{"formula": "Al2O3(0001) (α phase, bare surface)", "case": "top Al atom (originally bonded to 3 O) carrying 3 Cl and 2 py (the surface has 3 H on its O atoms; py = pyridine), A = 1.37 nm² per surface cell", "xc": "r2SCAN+rVV10", "remark": "a state may be metastable; crowded by its periodic images", "Bader charge of the Al atom [e]": 2.50, "Σq_Bader over the ligands [e]": -2.49, "outward atomic displacement of Al [Å]": 3.34, "number of unbroken bonds between the Al atom and the surface": 0.0}